Calculations on orthorhombic ZrV2W3Si3 in #38 with GGA-PBE (remark: doubtful: it includes the strain energy of another functional's geometry) yield a formation energy per atom of -0.3 eV per atom.